[r2SCAN-L] MoNb2S6 [R-3]: calculated electronic band gap = 0.00 eV
[DFT (PBEsol)] SrMg2PtCd [I4mm] (remark: without LO-TO splitting): highest optical phonon frequency at Γ = 274 1/cm
[SevenNet-l3i5 (machine-learned potential)] BaLaNi2Sb2 (barium lanthanum nickel antimonide) [P-3m1, #164] (remark: without LO-TO splitting): highest optical phonon frequency at Γ = 161 1/cm
[r2SCAN meta-GGA] LaHTeS [Pm]: electron band mass = 1.68 m0
[HSE06 hybrid DFT] MnHgCl2 (manganese mercury chloride) [C2/m, #12], (010) biaxial strain, ε = +1.6% (remark: doubtful: it relaxed to a cell whose proportions differ from the given one's by over 8%): net magnetization = 0.00 μB/atom
[DD-RSH-CAM] MgCd2F6 (magnesium cadmium fluoride) [P-31m, #162]: calculated electronic band gap = 9.63 eV
[MACE-MPA-0 (machine-learned potential)] SrPdP (strontium palladium phosphide) [I4_1md, #109], ε = -1.5% along [100], all other strain components zero: strain energy = 1.668 meV/atom, uniaxial stress σ (positive in tension) = -1.625 GPa
[MACE-MPA-0 (machine-learned potential)] Ba2SrInO (barium strontium indium oxide) [P4/mmm, #123] (remark: without LO-TO splitting): highest optical phonon frequency at Γ = 188 1/cm
[HSE06 hybrid DFT] MgCu2SiS4 [Pmn21], -3.6% biaxial strain in the (010) plane, other dimensions held: calculated smallest valence-to-conduction band gap at the same k-point = 3.429 eV [experiment: unstrained MgCu2SiS4 (orthorhombic, Pmn21): band gap 3.2 eV]
[DFT (PBEsol)] Ba2AuSb (barium gold antimonide) [R-3m, #166]: enthalpy of formation = -0.91 eV per atom
[vdW-DF2] lutetium pyrogermanate (Lu2Ge2O7) [Fd-3m, #227], lattice parameters set to Lu2Si2O7 values: calculated smallest valence-to-conduction band gap at the same k-point = 3.902 eV
[PET-OMat-S (machine-learned potential)] intermetallic Sc3ZrCu2 [P4/mmm, #123], (001) biaxial strain, ε = +2.4%: lowest optical phonon frequency at Γ (imaginary shown as negative) = 89.51 1/cm